Computed values

[WC] Pt₂Ag₃ (001) surface [No. 139], 10.3 Å slab (remark: doubtful: it includes the strain energy of another functional's geometry): specific surface energy = 1.32 J m-2
[r2SCAN+rVV10] Ba₂V₂O₇ (barium divanadate) [No. 12], (110) surface, 18.5 Å slab: CBM depth below vacuum = 2.18 eV
[HSE06] Ba₂ZnNAs (010) surface [No. 11], 8.3 Å slab: theoretical minimum vertical band gap = 1.353 eV
[MACE-MPA-0 (machine-learned potential)] FeCr2S4 [C2/m], (010) surface, 6.2 Å film: specific surface energy = 0.53 J m-2
[PET-OMat-S+D3(BJ) (machine-learned potential)] Ag₄Cu₂AsPSe₈ [No. 5]: formation energy per atom = -0.04 eV/atom
[PET-OMat-S (machine-learned potential)] Ta₄FePt (101) surface [No. 124], 7.9 Å slab: specific surface energy = 2.41 J m-2
[PET-OMat-S (machine-learned potential)] YScPt₂ [No. 225]: bulk modulus K = 120 GPa
[r2SCAN+SOC] Rh₃GeBi₂ [No. 36] (remark: doubtful: it includes the strain energy of another functional's geometry): formation energy per atom = -0.26 eV/atom